Simulation summary

| Crystal | Case | Theory | Magnetisation integrated within the Br's atomic spheres at t = 16.19 fs [Bohr magnetons] | Magnetisation integrated within the Br's atomic spheres at t = 33.79 fs [Bohr magnetons] | Magnetisation integrated within the Br's atomic spheres at t = 55.79 fs [Bohr magnetons] | Magnetisation integrated within the Br's atomic spheres at t = 82.19 fs [Bohr magnetons] | Magnetisation integrated within the Br's atomic spheres at t = 117.39 fs [Bohr magnetons] |
|---|---|---|---|---|---|---|---|
| (111) face of silicon with Br at a coverage of 2.6 nm⁻² substituting for H in an original termination of one H per outermost atom | recoil ejection of Br from the surface, T = 0 K, cell area A = 1.15 nm², E_recoil = 4.817 eV, outward and ⊥ surface, outermost Br bound to 1 surface Si, single trajectory | r2SCAN molecular dynamics | 0.00 | 0.00 | 0.00 | 0.00 | 0.42 |